| Formula | Space group | System | Method | Remark | Result |
|---|---|---|---|---|---|
| carbon | Fd-3m | F(i), ground-state configuration along the migration path | DFT (PBEsol) | depends on the cell's size; a rival form or path lies close; the same calculation in r2SCAN missed its lab check | minimum principal component of the elastic dipole tensor, charge state -1, Fermi level at the valence band maximum (positive for expansion) 10.1 eV; elastic dipole P_mid (intermediate eigenvalue, positive for outward expansion of the crystal), charge -1, EF = VBM 25.5 eV; largest principal elastic dipole component, q = -1, Fermi level referenced to and set at the VBM (positive sign for lattice dilation) 71.6 eV |
| hafnon (hafnium silicate) | - | nearest-neighbor H(i)–V(O) pair, global-minimum configuration found for each charge state | HSE06 hybrid DFT | not checked against measurements | minimum principal component of the elastic dipole tensor, charge state -1, Fermi level at the valence band maximum (positive for expansion) -8.6 eV; elastic dipole P_mid (intermediate eigenvalue, positive for outward expansion of the crystal), charge -1, EF = VBM -0.9 eV; largest principal elastic dipole component, q = -1, Fermi level referenced to and set at the VBM (positive sign for lattice dilation) 5.8 eV |
| IGZO | P2/m | Li(Zn), cation-ordered structure, lowest-energy configuration for each charge state | DD-r2SCAN | the supercell may bias an open shell's anisotropy; not checked against measurements | minimum principal component of the elastic dipole tensor, charge state +1, Fermi level at the valence band maximum (positive for expansion) 0.0 eV; elastic dipole P_mid (intermediate eigenvalue, positive for outward expansion of the crystal), charge +1, EF = VBM 2.1 eV; largest principal elastic dipole component, q = +1, Fermi level referenced to and set at the VBM (positive sign for lattice dilation) 6.0 eV |
| ZB indium phosphide | - | Cu(In), global-minimum configuration found for each charge state | HSE06 hybrid DFT | - | minimum principal component of the elastic dipole tensor, charge state -1, Fermi level at the valence band maximum (positive for expansion) -9.9 eV; elastic dipole P_mid (intermediate eigenvalue, positive for outward expansion of the crystal), charge -1, EF = VBM -5.8 eV; largest principal elastic dipole component, q = -1, Fermi level referenced to and set at the VBM (positive sign for lattice dilation) -5.8 eV |
| bixbyite indium oxide | - | As(In), global-minimum configuration found for each charge state | r2SCAN meta-GGA | not checked against measurements | minimum principal component of the elastic dipole tensor, charge state +2, Fermi level at the valence band maximum (positive for expansion) -11.1 eV; elastic dipole P_mid (intermediate eigenvalue, positive for outward expansion of the crystal), charge +2, EF = VBM -11.1 eV; largest principal elastic dipole component, q = +2, Fermi level referenced to and set at the VBM (positive sign for lattice dilation) -4.5 eV |
| wurtzite aluminum nitride | P63mc | nearest-neighbor V(Al)–Ge(Al) pair, global-minimum configuration found for each charge state | r2SCAN meta-GGA | not checked against measurements | minimum principal component of the elastic dipole tensor, charge state -1, Fermi level at the valence band maximum (positive for expansion) -4.7 eV; elastic dipole P_mid (intermediate eigenvalue, positive for outward expansion of the crystal), charge -1, EF = VBM 10.5 eV; largest principal elastic dipole component, q = -1, Fermi level referenced to and set at the VBM (positive sign for lattice dilation) 10.9 eV |
| monoclinic zirconia | - | Li(Zr), global-minimum configuration found for each charge state | r2SCAN meta-GGA | a doubtful state; the supercell may bias an open shell's anisotropy; not checked against measurements | lowest principal value of the force dipole tensor at defect charge q = 0 (positive when it dilates the crystal) -3.5 eV; median of the three elastic dipole tensor eigenvalues for the defect with charge 0 (positive when the crystal tends to expand) 2.6 eV; largest eigenvalue of the defect force-dipole tensor at charge 0 (positive when the defect expands the lattice) 8.0 eV |
| wurtzite gallium nitride | P63mc | As(Ga), global-minimum configuration found for each charge state | DD-r2SCAN | not checked against measurements | minimum principal component of the elastic dipole tensor, charge state +2, Fermi level at the valence band maximum (positive for expansion) -3.6 eV; elastic dipole P_mid (intermediate eigenvalue, positive for outward expansion of the crystal), charge +2, EF = VBM 2.3 eV; largest principal elastic dipole component, q = +2, Fermi level referenced to and set at the VBM (positive sign for lattice dilation) 2.3 eV |
| wurtzite zinc oxide | P63mc | O(i), global-minimum configuration found for each charge state | HSE06 hybrid DFT | not checked against measurements | minimum principal component of the elastic dipole tensor, charge state +1, Fermi level at the valence band maximum (positive for expansion) 11.1 eV; elastic dipole P_mid (intermediate eigenvalue, positive for outward expansion of the crystal), charge +1, EF = VBM 12.9 eV; largest principal elastic dipole component, q = +1, Fermi level referenced to and set at the VBM (positive sign for lattice dilation) 15.4 eV |
| monoclinic hafnium oxide | P21/c | F(i), global-minimum configuration found for each charge state | r2SCAN meta-GGA | not checked against measurements | minimum principal component of the elastic dipole tensor, charge state -1, Fermi level at the valence band maximum (positive for expansion) 1.5 eV; elastic dipole P_mid (intermediate eigenvalue, positive for outward expansion of the crystal), charge -1, EF = VBM 4.5 eV; largest principal elastic dipole component, q = -1, Fermi level referenced to and set at the VBM (positive sign for lattice dilation) 7.4 eV |
| diamond cubic silicon | Fd-3m | nearest-neighbor C(i)–Sn(Si) pair, global-minimum configuration found for each charge state | HSE06 hybrid DFT | - | minimum principal component of the elastic dipole tensor, charge state -1, Fermi level at the valence band maximum (positive for expansion) 1.3 eV; elastic dipole P_mid (intermediate eigenvalue, positive for outward expansion of the crystal), charge -1, EF = VBM 9.6 eV; largest principal elastic dipole component, q = -1, Fermi level referenced to and set at the VBM (positive sign for lattice dilation) 22.1 eV |
| cubic yttrium oxide | Ia-3 | Hf(Y), global-minimum configuration found for each charge state | HSE06 hybrid DFT | not checked against measurements | minimum principal component of the elastic dipole tensor, charge state -1, Fermi level at the valence band maximum (positive for expansion) -4.4 eV; elastic dipole P_mid (intermediate eigenvalue, positive for outward expansion of the crystal), charge -1, EF = VBM 0.6 eV; largest principal elastic dipole component, q = -1, Fermi level referenced to and set at the VBM (positive sign for lattice dilation) 3.0 eV |